First-principles data

* the gas-phase dissociative ionization e⁻ + HfCl2(OH) → HfCl2⁺ + OH + 2 e⁻: r2SCAN-D4//ωB97X-D3(BJ) (remark: not checked against measurements) thermochemical reaction threshold ΔE(0 K) 13.16 eV
* electron-induced heterolysis of gas-phase Mo(C2H4) into the Mo anion and the C2H4 cation: B2GP-PLYP-D3(BJ)//ωB97X-D3(BJ) (remark: not checked against measurements) thermochemical reaction threshold ΔE(0 K) 10.59 eV
* dissociative electron ionisation of an isolated Rh(CO)4 molecule into Rh(CO)3⁺, neutral CO and 2 outgoing electrons: PBE0-D3(BJ)//ωB97X-D3(BJ) (remark: not checked against measurements) thermochemical reaction threshold ΔE(0 K) 8.56 eV
* gas-phase dissociative ionization e⁻ + MoCp2H → MoCp2 + H⁺ + 2 e⁻: PBE0-D3(BJ)//ωB97X-D3(BJ) (remark: not checked against measurements) thermochemical reaction threshold ΔE(0 K) 16.22 eV
* gas-phase dissociative ionization e⁻ + BH2(NMe3) → BH2⁺ + NMe3 + 2 e⁻: r2SCAN-D4//ωB97X-D3(BJ) (remark: not checked against measurements) thermochemical reaction threshold ΔE(0 K) 10.29 eV
* gas-phase dissociative electron attachment e⁻ + c-C4H2F4 → C4HF4⁻ (SMILES FC1(F)[C]=CC1(F)F) + H, parent molecule: 3,3,4,4-tetrafluorocyclobutene: ωB97M-V//ωB97X-D3(BJ) (remark: not checked against measurements) thermochemical reaction threshold ΔE(0 K) 2.26 eV
* electron-induced ion-pair dissociation of gaseous W(C6H6)(CO)3 into CO⁺ and W(C6H6)(CO)2⁻: B2GP-PLYP-D3(BJ)//ωB97X-D3(BJ) (remark: not checked against measurements) thermochemical reaction threshold ΔE(0 K) 15.33 eV
* gas-phase ion-pair formation e⁻ + ZnH(NMe2) → Zn(NMe2)⁺ + H⁻ + e⁻: CCSD(T)//ωB97X-D3(BJ) (remark: not checked against measurements) thermochemical reaction threshold ΔE(0 K) 10.18 eV